Calculated properties

Crystal, System, Functional, Remark, Base-10 logarithm of the uptake rate on Mo(110) relative to HfO2 at 150 °C, Base-10 logarithm of the uptake rate on Mo(110) relative to HfO2 at 250 °C, Base-10 logarithm of the uptake rate on Mo(110) relative to HfO2 at 350 °C
clean Mo(110) surface versus an a-HfO2 surface with 6.7 OH groups per nm², "initial uptake of tetrakis(dimethylamido)hafnium after the inhibitor 3-hexyne (100 Pa; a full layer wherever it stays), 10 Pa precursor partial pressure", transition-state theory on rev-vdW-DF2//r²SCAN+rVV10 (no better than guessing on published processes), "this method missed its lab check on sticking probabilities; first steps on ideal surfaces, not a film's selectivity; one patch of a glass that a learned potential made; this approach missed its lab check on selectivity; uptake on Mo(110) is rough", -30.2, -26.3, -23.5